Computed values

With PBE+D3(BJ), we obtain for CuPt-ordered InAs₀.₅Sb₀.₅ (remark: doubtful: it includes the strain energy of another functional's geometry) a ΔHf of -0.10 eV/atom.
Calculations on Al3AsSb2 (P3m1) with DFT-LDA yield a ΔHf of -0.26 eV/atom.
Calculations on rhombohedral ordered K₀.₅Li₀.₅Ta₀.₅Nb₀.₅O₃ (R3, #146) with MACE-MPA-0+D3(BJ) (machine-learned potential) yield a ΔHf of -2.72 eV/atom.
Calculations on Sc2TaNbO8 (P2) with GGA-PBEsol yield a ΔHf of -3.24 eV/atom.
Calculations on tetragonal Hf₂TiC₃ (I4/mmm, #139) with r2SCAN meta-GGA yield a ΔHf of -1.06 eV/atom.
With r²SCAN+rVV10, we obtain for monoclinic Bi₄OSe₄Te (Cm, #8) (remark: doubtful: it includes the strain energy of another functional's geometry) a ΔHf of -0.48 eV/atom.
Calculations on tetragonal Mn₂Rh₃Ni₃ (P-4m2, #115) with MACE-MPA-0 (machine-learned potential) yield a ΔHf of -0.13 eV/atom.
Calculations on monoclinic GePb₃ (P2/m, #10) with DFT-LDA yield a ΔHf of 0.11 eV/atom.
When NbN (hexagonal) is measured, the formation enthalpy is -55.9 kcal/mol (298 K). With revPBE, we obtain for WC-type NbN a ΔHf of -1.02 eV/atom.
Calculations on tetragonal Mn₃Co₃Sn₂ (P-4m2, #115) with GGA-PBE (remark: doubtful: it includes the strain energy of another functional's geometry) yield a ΔHf of 0.11 eV/atom.
Calculations on tetragonal ordered Cd₀.₅Hg₀.₅S (P4/mmm, #123) with GGA-PBE yield a ΔHf of -0.24 eV/atom.
With DFT-LDA, we obtain for monoclinic BaTaNb₂O₆ (Cm, #8) a ΔHf of -2.68 eV/atom.
With PET-OMAD-S (machine-learned potential), we obtain for orthorhombic Ta₂CN (Pmma, #51) a ΔHf of -0.94 eV/atom.
Calculations on monoclinic FeTi₂S₂Se₂ (C2/m, #12) with revPBE (remark: doubtful: it includes the strain energy of another functional's geometry) yield a ΔHf of -0.89 eV/atom.
With r2SCAN meta-GGA, we obtain for WNbSi2 (R-3m) a ΔHf of 0.19 eV/atom.
With r2SCAN meta-GGA, we obtain for orthorhombic NaLaHf₂O₆ (Amm2, #38) a ΔHf of -3.60 eV/atom.
Calculations on orthorhombic SrMgF₄ (Pmn2₁, #31) with WC (remark: doubtful: it includes the strain energy of another functional's geometry) yield a ΔHf of -3.59 eV/atom.
Calculations on orthorhombic PdReS₄ (Imma, #74) with GGA-PBE (remark: doubtful: it includes the strain energy of another functional's geometry) yield a ΔHf of -0.16 eV/atom.
Calculations on RbAgCl2 (P4/mmm) with WC (remark: doubtful: it includes the strain energy of another functional's geometry) yield a ΔHf of -1.03 eV/atom.
Calculations on hexagonal NiAg (P-6m2, #187) with WC (remark: doubtful: it includes the strain energy of another functional's geometry) yield a ΔHf of 0.31 eV/atom.
Calculations on In4PAsSb2 (I-4) with DFT-LDA yield a ΔHf of -0.13 eV/atom.
Calculations on WAu (Pm-3m) with LDA+SOC (remark: doubtful: it includes the strain energy of another functional's geometry) yield a ΔHf of 0.73 eV/atom.
With RPBE, we obtain for tetragonal SrSc₂Si₂ (P4mm, #99) (remark: doubtful: it includes the strain energy of another functional's geometry) a ΔHf of -0.34 eV/atom.
With GGA-PBE, we obtain for hexagonal ScV₆GaGe₅ (P-6m2, #187) a ΔHf of -0.41 eV/atom.